1. LaYAl2O6 (Imm2): PBE incompressibility 183 GPa
2. marcasite-type FeP2 (Pnnm): r2SCAN incompressibility 191 GPa
3. MnHgSSe (No. 160): PET-OMat-S (machine-learned potential) (remark: not the ground state) incompressibility 48 GPa
4. Ca3TaO4 (No. 221): PET-OMat-S (machine-learned potential) incompressibility 121 GPa
5. ordered TaAs0.5P0.5 (No. 187): PBEsol incompressibility 202 GPa
6. yttrium tantalate (YTaO4) (No. 65): SevenNet-l3i5 (machine-learned potential) incompressibility 172 GPa
7. GaInAsSb (R3m): LDA incompressibility 57 GPa
8. PdNi3 (Pmmm): SevenNet-0 (machine-learned potential) incompressibility 203 GPa